GaGeSbSe4 in R3m | hybrid DFT (HSE06) | computed band gap 0.00 eV
tantalum vanadium nitride Ta2VN3 in Ima2 | PET-OMat-S (machine-learned potential) | formation energy -1.08 eV/atom
KClF6 in R-3, +1.5% axial strain in the [11-20] direction | DFT (r2SCAN) | lattice constant c 7.094 Å | density 2.761 g/cm³ | mean distance to the nearest neighbour 1.928 Å | shortest distance from F to its first shell of neighbours 1.795 Å | longest distance from F to its first shell of neighbours 1.797 Å | mean transverse strain -0.310 %
SrZnCdGeSi in C2 | DFT (r2SCAN) | volume 21.5 Å³/atom
ordered Al0.25Ga0.75OF in P3m1 | r2SCAN+D3(BJ) | elastic constant C13 46.38 GPa | elastic constant C33 437.7 GPa | elastic constant C44 55.66 GPa | Poisson's ratio (Hill average) 0.322
hafnium molybdenum carbide Hf2MoC3 in C2/m | hybrid DFT (HSE06) | volume 11.6 Å³/atom
MgZn2Al3 in P2/m | DFT (r2SCAN) | lattice constant a 4.013 Å | lattice constant b 4.043 Å | lattice constant c 6.359 Å | density 3.994 g/cm³ | mean distance to the nearest neighbour 2.803 Å | mean distance from Mg to its 12 nearest neighbours 2.868 Å
MgHgS2 in P3m1 | DFT (LDA) | formation energy -0.89 eV/atom